Formula  Space group  Method  Remark  ΔH_mix relative to Sc2Mo2C3 (C2/m) and Sc2Mo2B3 (C2/m) [meV per atom]
Sc4Mo4B5C  P1, triclinic  r²SCAN+D3(BJ)  doubtful: it includes the strain energy of another functional's geometry  11.22